DFT results

Compound; Symmetry; System; Method; ¹⁷O hyperfine coupling (A_xx + A_yy + A_zz)/3 [MHz]; Electron–nuclear dipolar coupling constant T for ¹⁷O (A∥ = A_iso + 2T) [MHz]; ¹⁷O C_Q [MHz]; Asymmetry parameter η; N↑ − N↓ in the atom's Voronoi cell [electrons]; p-orbital spin population in the atom's PAW sphere [electrons]
monoclinic HfO2; P21/c; Nb on Hf's site next to interstitial H, charge -1, spin 1/2, about C1 symmetry, nucleus: O with 3 Hf at 2.08 to 2.22 Å, 1 H at 2.14 Å and 1 Nb at 2.18 Å, 2.18 Å from the atom with the most spin; hybrid DFT (HSE06); 3.90; -2.99; -1.42; 0.62; 0.025; 0.004